* In2Sc4O (No. 139): MACE-MPA-0 (machine-learned potential) Voigt–Reuss–Hill shear modulus 22.88 GPa, aggregate Young's modulus Y (VRH) 61.44 GPa, elastic stiffness coefficient c11 118.3 GPa, elastic stiffness coefficient c12 50.77 GPa, elastic stiffness coefficient c13 35.03 GPa, elastic stiffness coefficient c33 109.2 GPa
* Y2GeC (R-3m): PET-OMat-S (machine-learned potential) Voigt–Reuss–Hill shear modulus 45.44 GPa, aggregate Young's modulus Y (VRH) 114.2 GPa, elastic stiffness coefficient c11 147.3 GPa, elastic stiffness coefficient c12 47.13 GPa, elastic stiffness coefficient c13 45.34 GPa, elastic stiffness coefficient c33 133.9 GPa